Calculated properties

formula; space group; case; functional; remark; average carrier speed at the Fermi level [×10⁵ m/s]
SrPtSi (strontium platinum silicide); P213, #198; r²SCAN geometry; LAK; -; 6.31
ordered Mg0.5Zn0.5Ag; Fm-3m, #225; r²SCAN geometry; PBEsol; -; 13.7
intermetallic Zr9Ni11; I4/m, #87; r²SCAN geometry; LAK; -; 2.53
fcc La; Fm-3m; r2SCAN structure; r2SCAN; "the structure isn't fully relaxed; the lattice has imaginary phonons at 295 K in one or more functionals"; 4.83
Nb2Te3; C2/m; r2SCAN structure, axes b < c < a; PBEsol; without dispersion, so weakly bound layers or chains may lie too far apart; 2.41
intermetallic Hf2Zn; I4/mmm, #139; r²SCAN geometry; HSE06; -; 5.66
ThCr2Si2-type SrCo2Si2; -; r²SCAN geometry; r2SCAN with spin–orbit coupling; -; 5.45
Pt5SiSb; P4/mmm, #123; r²SCAN geometry; r2SCAN; -; 4.78
L12 NbZn3; Pm-3m; r2SCAN structure; r2SCAN; -; 6.50
intermetallic LaPdPb; P-62m, #189; r²SCAN geometry; LAK; -; 3.98
intermetallic Pd2Al; Pnma, #62; DFT-r2SCAN optimised structure, b0 < a0 < c0; PBEsol; -; 6.10
vulcanite CuTe; Pmmn; r2SCAN structure, axes a < b < c; HSE06; "without dispersion, so weakly bound layers or chains may lie too far apart; the lattice has imaginary phonons at 295 K in one or more functionals"; 11.1
Y2Ni12P7 (yttrium nickel phosphide); P-6, #174; r²SCAN geometry; LAK; -; 2.18
intermetallic ZrCuGa; P63/mmc, #194; r²SCAN geometry; r2SCAN with spin–orbit coupling; the lattice has imaginary phonons at 295 K in one or more functionals; 4.43
B2 YCd; -; r²SCAN geometry; LAK; -; 5.21
L21 Ru2NbAl; -; r²SCAN geometry; PBEsol; it has a gap, or nearly one, in some functional, so may be no metal; 4.17